Simulation summary

formula; symmetry; case; experiment; functional; work function [eV]
hexagonal MgNb₂N₃(112̄0) slab; No. 193; -; -; DFT-r2SCAN; 3.4
CsCl-type CaPd(221) slab; No. 221; -; -; DFT-r2SCAN; 3.0
monoclinic Sc₄SiTe₃(101̄) slab; No. 13; -; -; DFT-r2SCAN; 3.5
9R Li(011̄5) slab; -; -; Li (phase not stated): work function 2.9 eV (polycrystal, flagged as not well substantiated, field emission); r2SCAN+rVV10; 3.2
SrPd2Bi2; P21/m; (103) surface; -; r2SCAN+rVV10; 3.9
hexagonal Zr₄InC₃(101̄0) slab; No. 194; -; -; DFT-r2SCAN; 3.6
cubic RbIr₄Sb₁₂(100) slab; No. 204; -; -; DFT-r2SCAN; 4.3
Nb8V; I4/mmm; (110) surface; -; DFT-r2SCAN; 4.6